compound & symmetry & method & result \\
\hline
C16H12Cl4N2O2 & C2/c & r2SCAN+rVV10 & theoretical least direct gap 1.84 eV \\
Ba4GeSeBr2 & P2/m, #10 & r2SCAN+rVV10 & interband ε2 (0.5 eV) 3.7; interband ε2 (0.75 eV) 4.1; interband ε2 (1 eV) 4.9; interband ε2 (1.25 eV) 4.7; interband ε2 (1.5 eV) 4.0; interband ε2 (2 eV) 3.3 \\
cesium lithium vanadium fluoride (Cs2LiVF6) & C2/m, #12 & r2SCAN+U & energy above hull 14 meV/atom; density 4.22 g/cm³ \\
BaScIn2 & P4/mmm & r2SCAN & interband ε2 (3 eV) 11; interband ε2 (5 eV) 6.5 \\